First-principles data

At the r2SCAN+rVV10 level, RbBC4N4 [I41/a] shows a crystal density of 1.88 g/cm3, an energy above the convex hull of competing phases of 419 meV atom⁻¹ and a cohesive energy of the solid of 5.74 eV per atom. Measurements on RbBC4N4 (I41/a) find a density of 1.764 g/cm³ (tetragonal, calculated from X-ray cell).

According to the study of a defect (r2SCAN, against HSE06's band edges, with one trapped carrier's self-interaction removed), Na on Al's site in InAl3As4 [P-43m] has a defect formation energy for a midgap Fermi level, minimized over the allowed atomic chemical potentials of 1.69 eV.

At the r2SCAN+rVV10 level, KSbO3 [R-3] shows a crystal density of 4.57 g/cm3 and a cohesive energy of the solid of 4.29 eV per atom.

At the r2SCAN level, the (010) surface of InRu₅U₂ [Pbam, #55] shows a WF of 4.08 eV.